{"formula": "CuTe2", "sg": "Pa-3", "xc": "r²SCAN", "V/N [Å3/atom]": 24.4}